DFT results

PW91 predicts that neutral v(In) in CuInSn2P4 in I-4 (32-atom cell, from the pure elements) (remark: doubtful: it includes the strain energy of another functional's geometry) has a defect formation enthalpy ΔHf of 2.60 eV.
SevenNet-l3i5 (machine-learned potential) gives neutral v(Cd) (next to 3 S and 1 Te) in Cd3SSeTe in P3m1 (36-atom cell, from the pure elements) a defect formation enthalpy ΔHf of 2.26 eV.
PET-MAD-S 1.6 (machine-learned potential) gives neutral v(Nb) in ZrNbN2 in P-6m2 (36-atom cell, from the pure elements) a defect formation enthalpy ΔHf of 3.25 eV.
PET-OMAD-S (machine-learned potential) gives neutral Si(C) (next to 1 Si and 3 Ta) in TaSiC2 in P6_3mc (32-atom cell, from the pure elements) a defect formation enthalpy ΔHf of 2.71 eV.
revTPSS gives neutral v(Zr) (site 1 of 2) in ordered Hf0.25Zr0.75O2 in Pmm2 (24-atom cell, from the pure elements) (remark: doubtful: it includes the strain energy of another functional's geometry) a defect formation enthalpy ΔHf of 16.95 eV.
DFT (LDA) gives neutral v(S) (site 2 of 3) in ordered MoS1.5Se0.5 in P3m1 (24-atom cell, from the pure elements) (remark: doubtful: it includes the strain energy of another functional's geometry) a defect formation enthalpy ΔHf of 3.47 eV.
optB88-vdW predicts that neutral W(i) in TaWTe4 in P-6m2 (24-atom cell, from the pure elements) (remark: doubtful: it includes the strain energy of another functional's geometry) has a defect formation enthalpy ΔHf of 2.78 eV.
PET-MAD-S 1.6 (machine-learned potential) gives neutral v(Pt) (next to 3 S and 3 Se) in ordered SnPtS0.5Se3.5 in P3m1 (36-atom cell, from the pure elements) (remark: doubtful: it includes the strain energy of another functional's geometry) a defect formation enthalpy ΔHf of 4.02 eV.
DFT (PBEsol) predicts that a neutral Se vacancy in PtSeTe in P3m1 (27-atom cell, from the pure elements) (remark: doubtful) has a defect formation enthalpy ΔHf of 1.96 eV.
PET-OMat-S (machine-learned potential) gives neutral v(Si) in ordered Si0.5Ge0.5 in P3m1 (36-atom cell, Si-rich) a defect formation enthalpy ΔHf of 2.64 eV.
PBE+D3(BJ) predicts that neutral v(Cd) in ordered Cd0.5Zn0.5Te in R3m (28-atom cell, from the pure elements) (remark: doubtful: it includes the strain energy of another functional's geometry) has a defect formation enthalpy ΔHf of 2.28 eV.
DFT (r2SCAN) gives neutral Na(Nb) in KNaSbNbO6 in F-43m (40-atom cell, from the pure elements) a defect formation enthalpy ΔHf of 13.50 eV.
DFT (PBE) gives neutral Al(Cu) in Al2Cu in P-3m1 (27-atom cell, Al-rich) (remark: doubtful: it includes the strain energy of another functional's geometry) a defect formation enthalpy ΔHf of 0.33 eV.
DFT (r2SCAN) predicts that neutral v(Mg) (site 2 of 2) in Mg2TiSiO6 in R3 (40-atom cell, from the pure elements) has a defect formation enthalpy ΔHf of 9.40 eV.
PET-MAD-S 1.6 (machine-learned potential) predicts that neutral N(i) in TaSi2 in P3_212 (27-atom cell, Si-rich) has a defect formation enthalpy ΔHf of 1.45 eV.
r²SCAN+D3(BJ) predicts that neutral Br(i) in CsAlBr4 in Pnma (24-atom cell, from the pure elements) (remark: doubtful: it includes the strain energy of another functional's geometry) has a defect formation enthalpy ΔHf of 0.37 eV.